Crystal; Space group; Case; Theory; Remark; Result
platinum rhenium sulfide PtReS4; P2/m; -; vdW-DF-cx; -; DOS near EF (about ±0.2 eV) 0.541 states/eV per atom
hexagonal tungsten mononitride; P-6m2; -2.25% biaxial strain in the (0001) plane, other dimensions held; AM05; -; "DOS near EF (about ±0.2 eV) 0.468 states/eV per atom; mean Fermi speed 7.694 10⁵ m/s; E(ε) − E(0) 31.59 meV atom⁻¹; mean in-plane normal stress in the tension-positive convention -22.57 GPa"
Ru2ClBr5; Amm2; -; DFT (PBE); -; DOS near EF (about ±0.2 eV) 0.730 states/eV per atom
B2 WMo; -; -; DFT (LDA); -; "DOS near EF (about ±0.2 eV) 0.515 states/eV per atom; mean Fermi speed 6.608 10⁵ m/s; ΔE relative to P21/m -12.29 meV atom⁻¹"
intermetallic YHfRu2; P4/mmm; -; r2SCAN+rVV10; -; "DOS near EF (about ±0.2 eV) 0.388 states/eV per atom; mean Fermi speed 7.295 10⁵ m/s"
Pt2GeSi; Pmma; +1% biaxial strain in the (001) plane; DFT (PBE); -; DOS near EF (about ±0.2 eV) 0.181 states/eV per atom
CrFeCN; P3m1; -2.4% biaxial strain in the (0001) plane, other dimensions held; DFT (PBE); -; "DOS near EF (about ±0.2 eV) 0.663 states/eV per atom; mean Fermi speed 2.389 10⁵ m/s; spin polarization near EF -24.48 %; largest single-site spin moment (m_max) 1.123 μ_B; E(ε) − E(0) 21.20 meV atom⁻¹; mean in-plane normal stress in the tension-positive convention -14.63 GPa"
CuScO2; P4/mmm; -; rSCAN; -; "DOS near EF (about ±0.2 eV) 0.287 states/eV per atom; mean Fermi speed 5.325 10⁵ m/s"
magnesium ruthenium phosphide MgRuP2; R3m; at 3 GPa; DFT (PBE); -; "DOS near EF (about ±0.2 eV) 0.841 states/eV per atom; mean Fermi speed 3.472 10⁵ m/s"
cobalt vanadium ruthenium oxide CoV2RuO6; R3; +1% biaxial strain in the (0001) plane; DFT (LDA); -; "DOS near EF (about ±0.2 eV) 0.584 states/eV per atom; spin polarization near EF 93.75 %; largest single-site spin moment (m_max) 1.101 μ_B"
BaCaMn2Bi4; P4mm; +2% biaxial strain in the (100) plane, other dimensions held; DFT (PBEsol); "not the ground state; doubtful"; DOS near EF (about ±0.2 eV) 0.690 states/eV per atom
2H-niobium(IV) sulfide; -; at 4 GPa; rSCAN; -; DOS near EF (about ±0.2 eV) 0.814 states/eV per atom